Computed values

Crystal  Case  Method  Remark  Result
Zr(NEtMe)4 adsorbed on bare TiN(111), ending in Ti  coverage 0.68 per nm², intact  rev-vdW-DF2  may include a change of the slab's magnetic state; at best metastable, as a reacted form is lower in r2SCAN+rVV10  shortest bond from adsorbate N to surface Ti 2.23 Å
NH2 adsorbed on bare TiC(100)  coverage 0.82 per nm², intact  vdW-DF2  -  shortest bond from adsorbate N to surface Ti 2.21 Å
SiI₂N(CH₃)₂ adsorbed on Ti₅Si₃(0001) exposing both Si and Ti atoms  -  rev-vdW-DF2  the program warned about an electronic state; some starts fell apart, so it may be short-lived  shortest bond from adsorbate N to surface Ti 2.33 Å; shortest bond from adsorbate Si to surface Ti 2.55 Å; shortest bond from adsorbate I to surface Ti 2.95 Å; C-N bond length within the adsorbate 1.48 Å; N-Si bond length within the adsorbate 1.80 Å; Si-I bond length within the adsorbate 2.61 Å